[PBEsol (partly with r2SCAN force constants) + T-matrix and Boltzmann transport] zinc-blende GaAs, oxygen on the arsenic site (OAs), +1 charge state, 1 × 10²⁰ defects per cm³, excluding phonon scattering by free carriers (remark: the same calculation in r2SCAN missed its lab check on dopants that give free carriers; the defect's scattering is probably a little low): κ_lat at 300 K with the defect modeled as a pure force-constant perturbation = 17.1 W/mK
[PBEsol (partly with r2SCAN force constants) + T-matrix and Boltzmann transport] alpha-Al2O3 [R-3c], iron in an interstitial position (Fe_i), +2 charge state, 1 × 10²⁰ defects per cm³, excluding phonon scattering by free carriers (remark: the same calculation in r2SCAN missed its lab check on dopants that give free carriers; the defect's scattering is probably a little low): lattice thermal conductivity perpendicular to the c axis at 300 K = 28.6 W/mK, lattice contribution to the thermal conductivity in the c direction at 300 K = 29.1 W/mK